PBEsol predicts that the (110) surface of HgTe [F-43m] (4.6 Å film) has a surface formation energy of 0.15 J m⁻².
WC predicts that the (0 0 1) Y$_2$La$_4$O$_9$ surface [C2/m, no. 12] (film 8.8 angstroms in thickness) has a surface formation energy of 0.74 J m⁻².
PET-OMat-S (machine-learned potential) predicts that the (1 0 0) NiCoGeSi surface [P2$_1$, no. 4] (film 9.0 angstroms in thickness) has a surface formation energy of 0.85 J m⁻².
PET-OMat-S (machine-learned potential) predicts that the (0 1 0) ordered In$_{0.75}$Ga$_{0.25}$N surface [Cm, no. 8] (film 6.9 angstroms in thickness) has a surface formation energy of 1.24 J m⁻².
PET-OMat-S (machine-learned potential) predicts that the (1 1 0) Sn$_4$Cu surface [Ccce, no. 68] (film 8.5 angstroms in thickness) has a surface formation energy of 0.41 J m⁻².
PBEsol predicts that the (001) surface of CaAg [Cmcm] (18.3 Å film) has a surface formation energy of 0.76 J m⁻².
SevenNet-0 (machine-learned potential) gives the (11$\bar{2}$0) TiS surface [P$\bar{6}$m2, no. 187] (film 9.8 angstroms in thickness) a surface formation energy of 1.04 J m⁻².
PET-OMat-S (machine-learned potential) predicts that the (1 0 0) SnNiAg$_2$ surface [P4/nmm, no. 129] (film 6.2 angstroms in thickness) has a surface formation energy of 0.85 J m⁻².
LAK gives the (0 1 0) orthorhombic MgSiN$_2$ surface [Pna2$_1$, no. 33] (film 6.5 angstroms in thickness) (remark: doubtful: it includes the strain energy of another functional's geometry) a surface formation energy of 2.07 J m⁻².
PBE gives the (1 0 0) Nb$_2$S$_5$ surface [C2, no. 5] (film 15.6 angstroms in thickness) a surface formation energy of 0.12 J m⁻².
PBEsol predicts that the (1 1 0) Heusler InCu$_2$Lu surface [Fm$\bar{3}$m, no. 225] (film 4.6 angstroms in thickness) has a surface formation energy of 1.39 J m⁻².
r2SCAN+D3(BJ) predicts that the (1 0 0) BiBaO$_2$Cl surface [Cmcm, no. 63] (film 5.8 angstroms in thickness) has a surface formation energy of 0.89 J m⁻².